Simulation summary

Compound; System; Functional; Result
gaseous dmae; name: 2-dimethylaminoethoxyl radical; ωB97M-V//ωB97X-D3(BJ); "O 2p share of the extra electron's orbital in the relaxed anion 78 %; H 1s share of the extra electron's orbital in the relaxed anion 11 %; C 2p share of the extra electron's orbital in the relaxed anion 6 %; root-mean-square radius of the extra electron's orbital in the relaxed anion 1.5 Å"
gaseous Sn(OtBu)3; name: tris(tert-butoxo)tin; ωB97M-V//ωB97X-D3(BJ); "O 2p share of the extra electron's orbital in the relaxed anion 37 %; Sn 5s share of the extra electron's orbital in the relaxed anion 27 %; Sn 5p share of the extra electron's orbital in the relaxed anion 25 %; C 2p share of the extra electron's orbital in the relaxed anion 7 %; root-mean-square radius of the extra electron's orbital in the relaxed anion 2.2 Å"
gaseous PbOCl2; name: dichlorooxolead; ωB97M-V//ωB97X-D3(BJ); "O 2p share of the extra electron's orbital in the relaxed anion 94 %; root-mean-square radius of the extra electron's orbital in the relaxed anion 1.1 Å"
gaseous HO2; name: hydroperoxyl radical; ωB97M-V//ωB97X-D3(BJ); "O 2p share of the extra electron's orbital in the relaxed anion 98 %; root-mean-square radius of the extra electron's orbital in the relaxed anion 1.1 Å"
gaseous SnOI2; name: diiodooxotin; ωB97M-V//ωB97X-D3(BJ); "O 2p share of the extra electron's orbital in the relaxed anion 55 %; I 5p share of the extra electron's orbital in the relaxed anion 18 %; Sn 5s share of the extra electron's orbital in the relaxed anion 15 %; Sn 5p share of the extra electron's orbital in the relaxed anion 9 %; root-mean-square radius of the extra electron's orbital in the relaxed anion 2.2 Å"
gaseous PO2; name: phosphorus dioxide; ωB97M-V//ωB97X-D3(BJ); "O 2p share of the extra electron's orbital in the relaxed anion 52 %; P 3s share of the extra electron's orbital in the relaxed anion 25 %; P 3p share of the extra electron's orbital in the relaxed anion 14 %; share of the extra electron's orbital in the relaxed anion that lies outside the free atoms' occupied shells 9 %; root-mean-square radius of the extra electron's orbital in the relaxed anion 1.6 Å"